Computed values

scandium zirconium silicide (ScZrSi₂) (space group Amm2, no. 38)
functional: r2SCAN
reflectance (450 nm): 47 %
reflectance (550 nm): 44 %
reflectance (633 nm): 46 %
reflectance (650 nm): 46 %

intermetallic Ir₄PtGa₅ (space group P4/mmm, no. 123)
functional: r2SCAN
reflectance (450 nm): 41 %
reflectance (550 nm): 49 %
reflectance (633 nm): 55 %
reflectance (650 nm): 56 %

intermetallic Sc₃Mg₃Pt₂ (space group P6̄2m, no. 189)
functional: r2SCAN
reflectance (450 nm): 55 %
reflectance (550 nm): 61 %
reflectance (633 nm): 65 %
reflectance (650 nm): 66 %

Ca2Cu3InGa4 (space group P-4m2)
functional: r2SCAN
reflectance (450 nm): 48 %
reflectance (550 nm): 65 %
reflectance (633 nm): 66 %
reflectance (650 nm): 65 %

BaSrAg2Bi2 (space group P-3m1)
functional: r²SCAN+rVV10
reflectance (450 nm): 51 %
reflectance (550 nm): 52 %
reflectance (633 nm): 51 %
reflectance (650 nm): 50 %

sodium zinc silicide (Na₂ZnSi) (space group Cmcm, no. 63)
functional: r2SCAN
reflectance (450 nm): 51 %
reflectance (550 nm): 50 %
reflectance (633 nm): 45 %
reflectance (650 nm): 44 %

intermetallic ZrPdAuZn (space group F4̄3m, no. 216)
functional: r2SCAN
reflectance (450 nm): 36 %
reflectance (550 nm): 44 %
reflectance (633 nm): 40 %
reflectance (650 nm): 42 %

tantalum boride (Ta₃B₂) (space group P4/mbm, no. 127)
functional: r2SCAN
reflectance (450 nm): 50 %
reflectance (550 nm): 52 %
reflectance (633 nm): 52 %
reflectance (650 nm): 53 %

intermetallic La₃Rh₈In (space group R3m, no. 160)
functional: r2SCAN
reflectance (450 nm): 52 %
reflectance (550 nm): 60 %
reflectance (633 nm): 64 %
reflectance (650 nm): 65 %

intermetallic Sr₂MgIn₃Al₄ (space group P4̄m2, no. 115)
functional: r2SCAN
reflectance (450 nm): 62 %
reflectance (550 nm): 58 %
reflectance (633 nm): 62 %
reflectance (650 nm): 61 %

calcium manganese phosphide (CaMn₆P₄) (space group P6̄m2, no. 187)
functional: r2SCAN
reflectance (450 nm): 42 %
reflectance (550 nm): 46 %
reflectance (633 nm): 47 %
reflectance (650 nm): 47 %

intermetallic LiMgPdSn (space group F4̄3m, no. 216)
functional: r2SCAN
reflectance (450 nm): 45 %
reflectance (550 nm): 20 %
reflectance (633 nm): 17 %
reflectance (650 nm): 41 %

intermetallic Hf₂Zr₃Zn₃ (space group Immm, no. 71)
functional: r2SCAN
reflectance (450 nm): 53 %
reflectance (550 nm): 54 %
reflectance (633 nm): 55 %
reflectance (650 nm): 55 %

intermetallic Pd₆Au₅Al (space group Cmmm, no. 65)
functional: r2SCAN
reflectance (450 nm): 54 %
reflectance (550 nm): 59 %
reflectance (633 nm): 62 %
reflectance (650 nm): 63 %

Ca5Au4Ga (space group P4/mmm)
functional: r2SCAN
reflectance (450 nm): 42 %
reflectance (550 nm): 50 %
reflectance (633 nm): 67 %
reflectance (650 nm): 71 %

intermetallic Zr₂Ir (space group I4/mcm, no. 140)
functional: r2SCAN
reflectance (450 nm): 50 %
reflectance (550 nm): 54 %
reflectance (633 nm): 55 %
reflectance (650 nm): 54 %